* bare Cu(100), C atom (in CO; bonded to O, and to 4 Cu of the surface) of reacted W(CO)6 (split into C5O5W (on Cu) and CO (on Cu)), coverage 0.99 per nm²: r2SCAN+rVV10 (remark: other products may be lower) bond length C-O 1.19 Å, bond length C-Cu (to the surface) 2.10 Å, height above the adsorbate-free surface's top heavy atom 1.2 Å